Computed values

| compound | case | method | remark | result |
|---|---|---|---|---|
| clean NiSi(010) (Pnma setting, b the shortest axis) | reaction MoO2Cl2 → MoOCl2* + O* at a full inhibitor layer of butanethiol (bound by BuSH → C4H9S* + H*; 4.4 per nm²), simulation cell cross-section 1.13 nm² | optB88-vdW//r²SCAN+rVV10 | not checked against measurements; from a constrained structure, not a true saddle; the slab has a lower form | TS energy relative to separated reactants 0.17 eV; shift of the transition-state energy by the inhibitor, inhibited less uninhibited surface, each at its best site 1.71 eV |
| amorphous Al2O3 with 7.2×10¹⁴ OH/cm² | reaction MoCl5 → MoCl4* + Cl* at a full inhibitor layer of FC6H4NH2 (bound by FC6H4NH2 + OH* → C6H5NF* + H2O; 3.6 per nm²), less one molecule per cell,, 1.11 nm² supercell, gas pressure 10 Pa | transition-state theory on r²SCAN+rVV10 | not checked against measurements; an unconfirmed saddle; one patch of a glass that a learned potential made; the slab has a lower form; with estimated vibrations | log10 of the frequency factor for reaction of the adsorbed molecule in s⁻¹ at 400 °C 12.9; log10[k(400 °C)/s⁻¹] for the adsorbed precursor state reacting 6.2 |